{"formula": "orthorhombic Pb₂ZrTiO₆", "sg": "No. 38", "xc": "PBEsol", "formation enthalpy [eV atom⁻¹]": -2.5}
{"formula": "cubic TiAl₁₂", "sg": "No. 204", "xc": "SevenNet-0 (machine-learned potential)", "formation enthalpy [eV atom⁻¹]": -0.1}
{"formula": "rhombohedral Ge₃Si₃N₈", "sg": "No. 146", "xc": "optB88-vdW", "remark": "doubtful: it includes the strain energy of another functional's geometry", "formation enthalpy [eV atom⁻¹]": -0.6}
{"formula": "MgGeN2", "sg": "R3m", "xc": "WC", "formation enthalpy [eV atom⁻¹]": -0.6}